First-principles data

1. α-cristobalite SiO2(101) with 4.9 single silanols per nm², reaction O-SbI2* + H2O → O-SbI(OH)* + HI (co-reactant's ligand exchange; following O-H* + SbI3 → O-SbI2* + HI; the grafted Sb is bonded to one O of the surface), 1.63 nm² cell: RPBE//r2SCAN+rVV10 (remark: r2SCAN+rVV10 missed its lab check on barriers; a lower path may exist) forward reaction barrier from the adsorbed state 1.08 eV, TS energy vs. separated reactants 0.70 eV, reverse barrier height with respect to the products in their adsorbed state 0.18 eV, Ea,overall incl. desorption (largest energy increase from any state to a later one) 1.08 eV
2. Si(110), with one H on each top Si atom, etch step (*Si)SiF3 + HF(g) + NH3(g) → *SiH + NH3(g) + SiF4(g) (HF breaking the last Si-Si back bond, with NH3 as the proton's relay; once the site has reacted with 2 HF), 1.25 nm² cell: HSE06-D3(BJ)//r2SCAN+rVV10 (remark: r2SCAN+rVV10 missed its lab check on barriers) ΔE‡ relative to the adsorbed reactants 0.59 eV